According to DD-r²SCAN, a platinum atom occupying a zirconium lattice site in monoclinic zirconium oxide (P2₁/c) (total magnetic moment 1 μB for q = -3 and 0 μB for q = -4, metastable configuration at q = -3) (remark: it has rearranged away from the named sites; one charge is never the lowest (negative U); the host also self-traps holes; such values missed their lab check) has a vertical emission energy for radiative capture of a hole by the defect in charge state -4 of 2.75 eV and an optical ionization energy (vertical) for hole detrapping from charge -3 of 5.54 eV.
At the HSE06 (partly with r²SCAN force constants) + T-matrix and Boltzmann transport level, a boron atom occupying an indium lattice site in bixbyite indium sesquioxide (Ia3̄) (boron relaxed away from the ideal C2 indium position, +2 charged defects at 1×10²⁰ per cm³, scattering by free carriers omitted) (remark: the same calculation in r2SCAN missed its lab check on dopants that give free carriers; the defect's scattering is probably a little low) shows a lattice thermal conductivity at 300 K with defect scattering from force-constant changes only of 9.17 W/m-K.
According to r²SCAN ΔSCF on r²SCAN+rVV10 geometries, a Si atom (bonded to 2 H and 2 I) of intact adsorbed SiH2I2 on Si₀.₅Ge₀.₅(100)-p(2×2) (clean, asymmetric-dimer model) (coverage = 0.82/nm2) (remark: its lab check passed, but had no case like this; one random arrangement of the alloy; at best metastable, as a reacted form is lower; less sure, as electrons probably drifted into a level that the hole pulls down) has a Si 2p3/2 BE (vs. E_vac of the adsorbate-free surface, one-point calibration to experiment) of 106.84 eV, a Si 2p3/2 CLS relative to the substrate component of 2.63 eV and a Si 2p3/2 final-state shift vs. the substrate line of 0.76 eV.
According to r2SCAN meta-GGA, a gold atom occupying a gallium lattice site in cubic Ga₇AlAs₈ (F4̄3m) (ordered alloy, Wyckoff position 4a, coordinated by 4 As at an average distance of 2.46 Å) (remark: this charge state isn't settled) has an Au–As nearest-neighbour bond length for charge 0 of 2.48 angstrom and a displacement of Au from the lattice site in charge state 0 of 0.06 angstrom.